PBEsol run on orthorhombic YLuLa6O2 in #51, superlattice with 2/2 periodicity finished: electronic DOS in a window of about ±0.4 eV centered on the Fermi energy = 0.945 states/eV per atom
optPBE-vdW run on cubic NbIr3 in #221 finished: electronic DOS in a window of about ±0.4 eV centered on the Fermi energy = 0.461 states/eV per atom
HSE06 run on orthorhombic Ta4CoNi in #67, superlattice with 1/1 periodicity finished: electronic DOS in a window of about ±0.4 eV centered on the Fermi energy = 0.615 states/eV per atom
HSE06 run on orthorhombic Y2CrFeIn in #51, superlattice with 2/2 periodicity finished: electronic DOS in a window of about ±0.4 eV centered on the Fermi energy = 0.583 states/eV per atom
r2SCAN run on hexagonal Hf4AgHgN2 in #187, superlattice with 1/1 periodicity finished: electronic DOS in a window of about ±0.4 eV centered on the Fermi energy = 0.389 states/eV per atom
mTASK run on orthorhombic Nb5Cu in #65 finished: electronic DOS in a window of about ±0.4 eV centered on the Fermi energy = 0.920 states/eV per atom
AM05 run on tetragonal CaAu3Ga in #107 finished: electronic DOS in a window of about ±0.4 eV centered on the Fermi energy = 0.381 states/eV per atom
LDA run on tetragonal Nb2Fe in #139 finished: electronic DOS in a window of about ±0.4 eV centered on the Fermi energy = 1.012 states/eV per atom, spin polarization P close to the Fermi level = 15.79 %, Hill shear modulus = 38.73 GPa, VRH Young's modulus = 109.7 GPa, second-order elastic constant C11 = 270.4 GPa, second-order elastic constant C12 = 220.8 GPa
r2SCAN run on MoWPt4 in Pmmn, 2 + 2 superlattice finished: electronic DOS in a window of about ±0.4 eV centered on the Fermi energy = 0.533 states/eV per atom
r2SCAN run on tetragonal Pt2AuZn in #123 finished: electronic DOS in a window of about ±0.4 eV centered on the Fermi energy = 0.638 states/eV per atom
PBEsol run on trigonal Pt2In3 in #164 finished: electronic DOS in a window of about ±0.4 eV centered on the Fermi energy = 0.248 states/eV per atom
HSE06 run on orthorhombic Fe6AlGa in #47, superlattice with 3/3 periodicity (remark: doubtful: the cells may be in different spin or electronic states, so their differences needn't come from the stated change) finished: electronic DOS in a window of about ±0.4 eV centered on the Fermi energy = 0.389 states/eV per atom, spin polarization P close to the Fermi level = -38.80 %, maximum atom-resolved spin moment = 3.038 μB
r2SCAN run on tetragonal TiCu2Al in #123 finished: electronic DOS in a window of about ±0.4 eV centered on the Fermi energy = 0.455 states/eV per atom, spin polarization P close to the Fermi level = 16.39 %, maximum atom-resolved spin moment = 0.730 μB
GAM run on tetragonal CrNi3 in #123 finished: electronic DOS in a window of about ±0.4 eV centered on the Fermi energy = 1.675 states/eV per atom
r2SCAN run on VZnAlGa in I-4m2, 1 + 1 superlattice finished: electronic DOS in a window of about ±0.4 eV centered on the Fermi energy = 0.546 states/eV per atom
PBEsol+SOC run on tetragonal SmSc2Pd3 in #123 finished: electronic DOS in a window of about ±0.4 eV centered on the Fermi energy = 1.669 states/eV per atom, maximum atom-resolved spin moment = 5.448 μB, maximum absolute local orbital moment = 1.797 μB